Calculated properties

Formula	Space group	System	Method	Remark	Result
amorphous In-Zn mixed oxide with a molar In-to-Zn ratio of 1:1	-	O atom (bonded to 2 In and 2 Zn; 2.94 Å from the defect) at an O vacancy holding one H (charge +1; as H on metal; the missing O was bonded to 3 In and 1 Zn; nearest metals Zn at 1.9 Å, In at 2.2 Å, In at 2.6 Å, In at 2.7 Å and Zn at 2.7 Å)	r²SCAN	not checked against measurements; a learned potential made the glass; without the cell's charged background, about 0.2 eV higher per unit of positive charge; with the core hole its sign may differ	initial-state O 1s binding-energy shift (relative to its element's mean in the defect-free film) -0.16 eV; initial-state O 1s binding-energy shift (relative to the same atom without the defect) 0.11 eV
gaseous RhO3	-	name: rhodium trioxide	binary-encounter-Bethe (BEB) theory on Hartree-Fock orbitals with an ωB97M-V threshold	not checked against measurements; its ionization threshold is unsure; Hartree-Fock's electronic state may differ from DFT's; spin-contaminated	electron-impact ionization rate coefficient (Maxwellian electrons, kT = 2 eV) 4.5e-17 m³/s; electron-impact ionization rate coefficient (Maxwellian electrons, kT = 3 eV) 5.6e-16 m³/s; electron-impact ionization rate coefficient (Maxwellian electrons, kT = 5 eV) 5.2e-15 m³/s; electron-impact ionization rate coefficient (Maxwellian electrons, kT = 10 eV) 3.6e-14 m³/s
reaction MoH(Cp)* → Mo(Cp)* + H* on Mo(321)	-	-	harmonic transition-state theory on rev-vdW-DF2	this method missed its lab check on barriers	log10 of the forward rate constant in s⁻¹ (200 °C) 12.0; log10 of the forward rate constant in s⁻¹ (300 °C) 12.2; log10 of the forward rate constant in s⁻¹ (400 °C) 12.4; log10 of the backward rate constant in s⁻¹ (300 °C, per site at unit coverages) 11.4
a free-standing (011) film of 4 cation layers cut from polar orthorhombic (Pca21) HfO2	-	polar axis c, with 3 H2O taken up on each face and 1 × (H⁺ taken off on the positive face and H⁺ added on the negative face) per 37 Å² cell	r²SCAN+rVV10	not checked against measurements	mean bond length of H2O bound to 1 cation (at the polarization's positive face) 2.15 Å; mean Bader charge of H2O bound to 1 cation (at the polarization's positive face) 0.01 e
ZrSi (zirconium monosilicide)	#63	stoichiometric composition	r²SCAN + transition-state theory with r²SCAN vibrations	this method missed its lab check on diffusion in compounds; a lower path may exist	Arrhenius activation energy at 300 °C of the net-transport (not tracer) diffusivity of Si (along a) 5.95 eV; log10 of the net-transport (not tracer) diffusivity of Si in cm²/s at 100 °C (along a) -80.2; log10 of the net-transport (not tracer) diffusivity of Si in cm²/s at 300 °C (along a) -52.2; log10 of the net-transport (not tracer) diffusivity of Si in cm²/s at 400 °C (along a) -44.4; prefactor of the net-transport (not tracer) diffusivity of Si (along a) 1 cm²/s; activation volume of the net-transport (not tracer) diffusivity of Si (along a) 1.51 atomic volumes
Ta (tantalum metal)	#229	[1-11] step on the (110) surface, vicinal model: unreconstructed (6 5 -1), single-height steps, terrace width = 14.7 Å	LDA on rescaled PBEsol geometries	such dipoles came out smaller than the few measured ones	step dipole moment per period (positive if it lowers the work function) 0.316 D
a free-standing (0001) film of 8 cation layers cut from α (corundum, R-3c) Al2O3	-	indexed on a 4.8 × 4.8 × 13.0 Å cell, with 1 × (3 O replaced by 2 N) on each face per 20 Å² cell	r²SCAN+rVV10	not checked against measurements; it may have no barrier to the lower form; only metastable	change from the bulk in the spacing between cation layers 7 and 8 (counted from the face with the higher vacuum level) -25.0 %
ring-closed C(CH(CH3)2)CHCH2C(CH3)CHCH adsorbed on ruthenium (10-11)	-	-	RPBE//rev-vdW-DF2	the same calculation in rev-vdW-DF2 missed its lab check	formation energy (against CH4(g) and H2(g)) 9.65 eV
WF6 adsorbed on OH-terminated amorphous SiO2 (4.1 OH nm⁻²)	-	coverage 0.69 per nm², reacted: split into WF5 (on O) and F (on Si), 1 W-F bond opened	HSE06-D3//r²SCAN+rVV10	the same calculation in r2SCAN+rVV10 missed its lab check; one small patch, and a learned potential made the glass; the surface is metastable, as it has a lower form; other products may be lower	reactive adsorption energy from the gas (negative if exothermic) -1.66 eV
isolated neutral Ne–Ti diatomic system	-	zero of energy at infinitely separated atoms, lowest electronic state obtained	scalar-relativistic Hartree-Fock	not checked against measurements	interaction energy (0.4 Å apart) 989.3 eV; interaction energy (0.45 Å apart) 718.1 eV; interaction energy (0.5 Å apart) 519.4 eV; interaction energy (0.6 Å apart) 284.0 eV; interaction energy (0.7 Å apart) 167.2 eV; interaction energy (0.8 Å apart) 106.0 eV
surface reaction Rh(C2H4)(PF3)2_ads → Rh(PF3)2_ads + C2H4_ads over Rh(111)	-	-	rev-vdW-DF2	this method puts whole depositions too far uphill	reaction energy (each species adsorbed separately) -0.01 eV
gas-phase negative ion formation via e⁻ + SnCl3I → SnCl2I + Cl⁻	-	-	PBE0-D3(BJ)//ωB97X-D3(BJ)	not checked against measurements	thermochemical threshold energy at 0 K -0.11 eV
amorphous In-Ga-Zn oxide (In:Ga:Zn = 1:3:2)	-	O atom (bonded to 1 In, 1 Ga and 2 Zn; 3.50 Å from the defect) at an O vacancy holding one H (charge -1; as H on metal; the missing O was bonded to 1 Ga and 3 Zn; nearest metals Ga at 1.6 Å, Zn at 1.6 Å, Ga at 2.0 Å, Ga at 3.2 Å and Ga at 3.3 Å)	r²SCAN	not checked against measurements; a learned potential made the glass; it may ionize in a larger cell; metals trap two of the electrons, and in HSE06 such forms are almost never as stable as charge +1; without the cell's charged background, about 0.2 eV higher per unit of positive charge; with the core hole its sign may differ	initial-state O 1s binding-energy shift (relative to its element's mean in the defect-free film) -0.19 eV; initial-state O 1s binding-energy shift (relative to the same atom without the defect) -0.11 eV
gas-phase negative ion formation via e⁻ + TaBr2 → TaBr + Br⁻	-	-	CCSD(T)//ωB97X-D3(BJ)	not checked against measurements; includes a large, rough spin-orbit shift; a ground state's spin is unsure	thermochemical threshold energy at 0 K 1.11 eV
low-density amorphous InGaZnO4 (5.53 g/cm³)	-	O atom (bonded to 1 In, 2 Ga and 1 Zn; 3.19 Å from the defect) at an O vacancy holding one H (charge -1; as H on metal; the missing O was bonded to 1 Ga and 3 Zn; nearest metals Zn at 2.0 Å, Ga at 2.2 Å, Zn at 2.5 Å, Zn at 2.5 Å and Zn at 2.7 Å)	HSE06 on r²SCAN geometries	such values missed their lab check; a learned potential made the glass; it may ionize in a larger cell; metals trap two of the electrons, and in HSE06 such forms are almost never as stable as charge +1	quadrupole coupling C_Q of ¹⁷O -2.17 MHz
CH3NC(CH3)(O)NCH3/Cu(111)	-	-	rev-vdW-DF2	-	net Bader charge on the adsorbate -1.15 e; work function change on adsorption (one adsorbate per 0.9 nm²) -0.76 eV; highest harmonic wavenumber of the adsorbate 3043 cm-1